Within HSE06 hybrid DFT, an Au dopant on a Ge site (Au_Ge) in zincblende GeSi (F4̄3m) is found to have a transition level above valence band (+1/0) of 0.22 eV, a transition level below conduction band (+1/0) of 0.88 eV, a transition level above valence band (0/-1) of 0.46 eV, a transition level below conduction band (0/-1) of 0.64 eV, a transition level above valence band (-1/-2) of 1.00 eV and a transition level below conduction band (-1/-2) of 0.10 eV.
Within r²SCAN with HSE06 band edges, a W dopant on a Ta site (W_Ta) in alpha-TaBiO₄ (remark: further charges may be stable) is found to have a transition level above valence band (+1/0) of 3.69 eV, a transition level below conduction band (+1/0) of 0.76 eV, a transition level above valence band (0/-1) of 3.74 eV and a transition level below conduction band (0/-1) of 0.71 eV.
Within DD-RSH-CAM, a Cr dopant on a Sc site (Cr_Sc) in ScCuBaTe₂Se (Cmcm) is found to have a transition level above valence band (0/-1) of 0.31 eV and a transition level below conduction band (0/-1) of 0.91 eV.
Within r²SCAN with HSE06 band edges, a manganese-on-yttrium substitution in YAl7N8 (Cm) (remark: Its formation energy is below zero at every Fermi level, so either the crystal takes up this defect in bulk, or a competing phase that would limit it isn't listed) is found to have a transition level above valence band (+1/0) of 1.92 eV, a transition level below conduction band (+1/0) of 2.61 eV, a transition level above valence band (0/-1) of 2.55 eV and a transition level below conduction band (0/-1) of 1.98 eV.
A F dopant on a Se site (F_Se) in W₃Te₂Se₄ (P6̄m2) (2g (0, 0, 0.41)) was studied in HSE06 hybrid DFT, where its transition level above valence band (+1/0) equals 0.06 eV and its transition level below conduction band (+1/0) equals 1.03 eV.
Within r²SCAN with HSE06 band edges, V on Na's site in Na2BeB2O5 (C2/c) is found to have a transition level above valence band (0/-2) of 6.12 eV and a transition level below conduction band (0/-2) of 0.64 eV.
Within HSE06 hybrid DFT, a La dopant on a W site (La_W) in 2H-WS₂ (remark: further charges may be stable) is found to have a transition level above valence band (0/-1) of 0.35 eV, a transition level below conduction band (0/-1) of 1.19 eV, a transition level above valence band (-1/-2) of 0.75 eV and a transition level below conduction band (-1/-2) of 0.80 eV.
A Bi-on-W antisite (Bi_W) in bismuth tungsten oxide Bi₂W₂O₉ (Pbcn) was studied in r²SCAN with HSE06 band edges, where its transition level above valence band (0/-1) equals 0.71 eV and its transition level below conduction band (0/-1) equals 2.86 eV.
Within HSE06 hybrid DFT, O vacancy in antiperovskite Sr3SnO (Pm-3m) (remark: further charges may be stable) is found to have a transition level above valence band (+1/0) of 0.07 eV and a transition level below conduction band (+1/0) of 0.08 eV.
A Ru dopant on a Hf site (Ru_Hf) in amorphous hafnium-silicon-nitrogen-oxygen (18.2 at.% Hf, 18.2 at.% Si, 18.2 at.% N and 45.5 at.% O) (⟨…⟩ over sites) was studied in r2SCAN meta-GGA (remark: the same calculation in HSE06 failed its lab check in oxides; a learned potential made the glass), where its transition level above valence band (+1/0) equals 0.34 eV, its transition level above valence band (0/-1) equals 1.41 eV and its transition level above valence band (-1/-2) equals 2.41 eV.
A F dopant on a Se site (F_Se) in sodium platinum selenide Na₂PtSe₂ (Cmc2₁) (Wyckoff position 4a (0, 0.05, 0.26)) was studied in HSE06 hybrid DFT, where its transition level above valence band (+1/0) equals 0.71 eV, its transition level below conduction band (+1/0) equals 1.12 eV, its transition level above valence band (0/-1) equals 0.92 eV and its transition level below conduction band (0/-1) equals 0.91 eV.
Within r²SCAN with HSE06 band edges, a W self-interstitial (Wᵢ) in yttrium tungsten nitride YWN₃ (C2/c) (remark: further charges may be stable) is found to have a transition level above valence band (+6/+4) of 0.94 eV.
A Fe dopant on a Sr site (Fe_Sr) in barium strontium oxide BaSrO₂ (R3̄m) was studied in r²SCAN with HSE06 band edges, where its transition level above valence band (+4/+3) equals 0.19 eV and its transition level above valence band (+3/+2) equals 0.58 eV.
A F dopant on a Te site (F_Te) in HgCu₂SiTe₂S₂ (C2) was studied in HSE06 hybrid DFT, where its transition level above valence band (+1/-1) equals 0.75 eV and its transition level below conduction band (+1/-1) equals 0.26 eV.
A W dopant on a Zr site (W_Zr) in zirconium oxide ZrO₂ (Pca2₁) was studied in r²SCAN with HSE06 band edges (remark: further charges may be stable), where its transition level above valence band (-1/-3) equals 4.79 eV, its transition level below conduction band (-1/-3) equals 0.71 eV, its transition level above valence band (-3/-4) equals 5.21 eV and its transition level below conduction band (-3/-4) equals 0.28 eV.
Within DD-RSH-CAM, V on Ca's site in Ca2AgBiS4 (Fmm2) is found to have a transition level above valence band (+1/0) of 0.08 eV and a transition level below conduction band (+1/0) of 1.34 eV.
A Co dopant on an As site (Co_As) in aktashite (Hg₃Cu₆As₄S₁₂) (9b site (0.17, 0.12, 0.99)) was studied in HSE06 hybrid DFT, where its transition level above valence band (0/-1) equals 0.02 eV and its transition level below conduction band (0/-1) equals 1.23 eV.
F on O's site next to N on O's site in rhombohedral LaAlO3 (R-3c) was studied in HSE06 hybrid DFT (remark: the host may rearrange around F_O–N_O(+2)), where its transition level above valence band (+2/+1) equals 1.21 eV and its transition level below conduction band (+2/+1) equals 4.25 eV.
A W vacancy (V_W) in barium tungsten oxide Ba₃W₂O₉ (R3̄c) was studied in r²SCAN with HSE06 band edges, where its transition level above valence band (+1/0) equals 1.71 eV.
Ga vacancy in GaAl2P3 (Cc) was studied in HSE06 hybrid DFT (remark: further charges may be stable), where its transition level above valence band (-2/-3) equals 1.64 eV and its transition level below conduction band (-2/-3) equals 0.65 eV.
The H interstitial (Hᵢ) in BiAg₂SbSe₄ (Imma) was studied in HSE06 hybrid DFT, where its transition level above valence band (+1/-1) equals 0.55 eV and its transition level below conduction band (+1/-1) equals 0.11 eV.
Within r²SCAN with HSE06 band edges, La on Ba's site in Ba3(VO)2(PO4)4 (P-1) (site 2i at 0.42 0.79 0.41) (remark: further charges may be stable) is found to have a transition level above valence band (+1/0) of 2.19 eV and a transition level below conduction band (+1/0) of 1.03 eV.
Within HSE06 hybrid DFT, a Se vacancy (V_Se) in HgCu₂GeSe₂S₂ (C2) is found to have a transition level above valence band (0/-1) of 0.66 eV and a transition level below conduction band (0/-1) of 0.10 eV.
A Se vacancy (V_Se) in bismuth iridium selenide BiIrSe (P2₁3) was studied in HSE06 hybrid DFT, where its transition level above valence band (+2/+1) equals 0.27 eV, its transition level below conduction band (+2/+1) equals 0.91 eV, its transition level above valence band (+1/0) equals 0.29 eV and its transition level below conduction band (+1/0) equals 0.88 eV.
The H interstitial (Hᵢ) in Y-Au-Bi compound Y₃Au₃Bi₄ (I4̄3d) was studied in HSE06 hybrid DFT (remark: further charges may be stable), where its transition level above valence band (+1/-1) equals 0.61 eV and its transition level below conduction band (+1/-1) equals 0.13 eV.
Within r2SCAN meta-GGA, the Si-vacancy pair (Si_Al–V_O) in θ-Al₂O₃ (C2/m) (remark: Si_Al–v_O(+3) is lower with its parts further apart) is found to have a transition level above valence band (+3/+1) of 1.61 eV.
A Ge vacancy (V_Ge) in skutterudite Ge₃Ir₂S₃ (18f (0.02, 0.18, 0.34)) was studied in DD-RSH-CAM, where its transition level above valence band (0/-1) equals 0.17 eV, its transition level below conduction band (0/-1) equals 1.26 eV, its transition level above valence band (-1/-2) equals 0.50 eV, its transition level below conduction band (-1/-2) equals 0.93 eV, its transition level above valence band (-2/-3) equals 1.29 eV and its transition level below conduction band (-2/-3) equals 0.14 eV.
Within DD-RSH-CAM, a H self-interstitial (Hᵢ) in KZrHP₂O₈ (P2/c) is found to have a transition level above valence band (+1/-1) of 6.22 eV and a transition level below conduction band (+1/-1) of 2.88 eV.
A Nb dopant on a Sn site (Nb_Sn) in Sn₂Cd₂SbP₃ (C2) was studied in DD-RSH-CAM, where its transition level above valence band (+1/0) equals 0.33 eV and its transition level below conduction band (+1/0) equals 0.46 eV.
Within HSE06 hybrid DFT, a S vacancy (V_S) in Bi₂Se₂S (R3m) (remark: further charges may be stable) is found to have a transition level above valence band (+2/0) of 1.02 eV and a transition level below conduction band (+2/0) of 0.09 eV.
The C interstitial (Cᵢ) in amorphous Si₃N₄ (⟨…⟩ over sites) was studied in r2SCAN meta-GGA (remark: the same calculation in HSE06 failed its lab check in oxides; a learned potential made the glass), where its transition level above valence band (0/-2) equals 1.90 eV and its transition level above valence band (+1/-2) equals 1.51 eV.
As vacancy in ZnAs (Pbca) was studied in HSE06 hybrid DFT, where its transition level above valence band (+1/-1) equals 0.42 eV, its transition level below conduction band (+1/-1) equals 0.49 eV, its transition level above valence band (-1/-2) equals 0.50 eV, its transition level below conduction band (-1/-2) equals 0.40 eV, its transition level above valence band (-2/-3) equals 0.51 eV and its transition level below conduction band (-2/-3) equals 0.40 eV.